DFT results

Sc$_{2}$GeSiO$_{7}$ (Cm, No. 8) was studied in GGA-PBE, where its shortest distance from Si to its first shell of neighbours equals 1.618 Å and its longest distance from Si to its first shell of neighbours equals 1.665 Å.
SnGe$_{2}$Si (Cm, No. 8) was studied in GGA-PBE, where its shortest distance from Si to its first shell of neighbours equals 2.441 Å and its longest distance from Si to its first shell of neighbours equals 2.643 Å.
Within GGA-PBE, Ge$_{3}$SiO$_{8}$ (P2, No. 3) is found to have a shortest distance from Si to its first shell of neighbours of 1.795 Å and a longest distance from Si to its first shell of neighbours of 1.861 Å.
Co$_{4}$NiSi$_{10}$ (C2/m, No. 12) was studied in GGA-PBE, where its shortest distance from Si to its first shell of neighbours equals 2.297 Å and its longest distance from Si to its first shell of neighbours equals 2.719 Å.
Within GGA-PBEsol, PdNi3Si4 (Pm) is found to have a shortest distance from Si to its first shell of neighbours of 2.235 Å and a longest distance from Si to its first shell of neighbours of 2.754 Å.
Pt$_{2}$PdNiSi$_{4}$ (Pm, No. 6) was studied in GGA-PBE, where its shortest distance from Si to its first shell of neighbours equals 2.365 Å and its longest distance from Si to its first shell of neighbours equals 2.881 Å.
Within r²SCAN, Pt$_{3}$PdGe$_{2}$Si$_{2}$ (Pm, No. 6) is found to have a shortest distance from Si to its first shell of neighbours of 2.395 Å and a longest distance from Si to its first shell of neighbours of 2.616 Å.
PdNi$_{7}$Ge$_{4}$Si$_{4}$ (Pm, No. 6) was studied in r²SCAN, where its shortest distance from Si to its first shell of neighbours equals 2.245 Å and its longest distance from Si to its first shell of neighbours equals 2.834 Å.